Formula; Symmetry; Functional; Heat of formation [eV per atom]
In2Te2Se; Cc; r2SCAN+rVV10; -0.49